Simulation summary

F-43m SiGe host with antimony incorporated at 3.7% of the germanium lattice positions (8.7×10²⁰ cm⁻³), ordered alloy supercell, periodic charge-neutral doping, pristine r2SCAN lattice constants, SOC not included
functional: HSE06 on r²SCAN geometries
remark: not checked against measurements
doped-to-undoped band velocity ratio at the Fermi surface, corrected for supercell band folding: 1.01
Bloch character of the unfolded band at the Fermi energy: 99 %
proportion of the band's wavefunction weight on Sb sites at E = EF: 5.0 %
host band weight on the substitution site before doping (at the Fermi surface): 2.0 %